Simulation summary

[rev-vdW-DF2] pristine Cu(111), ordered monolayer of the carboxylic acid C7H6O2 (R-COOH → RCOO* + ½ H2, R = phenyl), 4.55 molecules/nm², 2 per cell (remark: this kind of calculation missed its lab check): monolayer thickness d between the uppermost atoms of the uncoated substrate and of the molecules, neglecting H = 6.9 Å
[rev-vdW-DF2] bare (101)-oriented anatase TiO₂ substrate, ordered monolayer of the phosphonic acid C11H25O3P (R-PO(OH)2 → RPO3H* + H*, R = undecyl, H* on a surface anion), 3.45 molecules/nm², 2 per cell (remark: this kind of calculation missed its lab check): monolayer thickness d between the uppermost atoms of the uncoated substrate and of the molecules, neglecting H = 11.4 Å
[rev-vdW-DF2] pristine α-Al₂O₃(0001), ordered monolayer of the thiol C12H10S (R-SH → RS* + H*, R = biphenyl-4-yl, H* on a surface anion), 3.41 molecules/nm², 2 per cell (remark: this kind of calculation missed its lab check): monolayer thickness d between the uppermost atoms of the uncoated substrate and of the molecules, neglecting H = 8.5 Å
[rev-vdW-DF2] pristine W(110), ordered monolayer of the thiol C6H6S (R-SH → RS* + ½ H2, R = phenyl), 3.54 molecules/nm², 1 per cell (remark: this kind of calculation missed its lab check): monolayer thickness d between the uppermost atoms of the uncoated substrate and of the molecules, neglecting H = 5.0 Å